Compound & Space group & Functional & Calculated band gap [eV] \\
\hline
lead tetraborate & Pmn2_1, no. 31 & HSE06 & 5.6 \\